First-principles data

Q: What does r2SCAN+U+rVV10 give for Cu2Ti5O12 (space group P2/c)?
A: The magnetic moment is 0.0 μB/atom.

Q: What does r2SCAN+D4 give for Li3Zr2Ir4Te12 (space group P2/m)?
A: The bulk modulus is 45 GPa.

Task: estimate the r2SCAN+rVV10 result for BiZnO2Cl (space group P21/m).
Answer: volume 18 Å³/atom

Task: estimate the learned potential, on a structure that it relaxed and DFT didn't result for the (112) surface of Pt2CoGa (space group I4/mmm) (slab: large).
Answer: adsorption energy of O by a learned potential, on a structure that it relaxed and DFT didn't 0.56 eV, adsorption energy of CO by a learned potential, on a structure that it relaxed and DFT didn't -1.26 eV and adsorption energy of O less that of CO by a learned potential, on a structure that it relaxed and DFT didn't 1.82 eV

Task: estimate the DFT (r2SCAN) result for La2SnO (space group P4/nmm).
Answer: formation energy -2.1 eV/atom

Task: estimate the DFT (r2SCAN) result for Ta3HgP2S2 (space group P-6m2).
Answer: volume 19 Å³/atom

Task: estimate the DFT (r2SCAN) result for K10NaLa9H2O18 (space group C2/m).
Answer: density 4.36 g/cm³, energy above competing phases 42 meV/atom and cohesive energy 5.09 eV/atom

Task: estimate the hybrid DFT (HSE06) result for Li6Cu4MgZn4Si5S20 (space group I-4).
Answer: calculated band gap 3.6 eV

Task: estimate the DFT (r2SCAN) result for Ni3RhTe2 (space group P4mm).
Answer: bulk modulus 139 GPa

Q: What does r2SCAN+rVV10 give for MgAl2MoTe2S4 (space group R3m)?
A: The density is 4.16 g/cm³, the energy above competing phases is 37 meV/atom and the cohesive energy is 4.29 eV/atom.

Q: What does r2SCAN+rVV10 give for Ca5Cd2O7 (space group R-3m)?
A: The calculated band gap is 3.1 eV.

Task: estimate the DFT (r2SCAN) result for a Tl4MoO5(210) slab (space group P213).
Answer: surface energy 0.1 J/m2

Q: What does DFT (r2SCAN) give for Pb3InRu4O14 (space group C2)?
A: The density is 8.29 g/cm³, the energy above competing phases is 20 meV/atom, the cohesive energy is 4.72 eV/atom and the states at Fermi level is 0.25 per eV per atom.

Task: estimate the HSEsol result for Ca3TeSeS (space group Imm2).
Answer: magnetic moment 0.0 μB/atom

Task: estimate the DFT (r2SCAN) result for a dilute O solute in Ti2W3N5 (space group C2).
Answer: heat of solution of O on N's site -1.27 eV, heat of solution of O on N's site at saturation 2.25 eV and change of volume by one atom of O on N's site 0.8 Å³

Q: What does r2SCAN+rVV10 give for the (100) surface of Mg2PN3 (space group Cmc21) (atoms: as cut)?
A: The semilocal ionisation energy is 3.25 eV and the semilocal electron affinity is -1.03 eV.

Task: estimate the DFT (r2SCAN) result for LaAu2Al2 (space group P4/nmm).
Answer: volume 21 Å³/atom

Q: What does DFT (r2SCAN) give for Pd4Cu3Hg8 (space group I4/mmm)?
A: The density is 14.17 g/cm³, the energy above competing phases is 123 meV/atom, the cohesive energy is 2.14 eV/atom and the states at Fermi level is 0.34 per eV per atom.

Task: estimate the DFT (r2SCAN) result for SnSiO3 (space group P2/c) (remark: with spin-orbit coupling).
Answer: energy above competing phases 41 meV/atom

Q: What does r2SCAN+rVV10 give for Li4Ra3Bi4 (space group Immm)?
A: The volume is 32 Å³/atom.

Q: What does hybrid DFT (HSE06) give for K2Zn3H8 (space group P21/c)?
A: The calculated least direct gap is 4.71 eV.

Q: What does DFT (r2SCAN) give for zinc-blende BP (space group F-43m)?
A: The formation energy is -0.5 eV/atom.
Experiment gives it a formation enthalpy of -27.6 kcal/mol (cubic, 298 K).

Q: What does DFT (r2SCAN) give for V2B5 (space group C2/m)?
A: The magnetic moment is 0.0 μB/atom.

Task: estimate the DFT (r2SCAN) result for Zr31SbO64 (space group I-4m2).
Answer: magnetic moment 0.0 μB/atom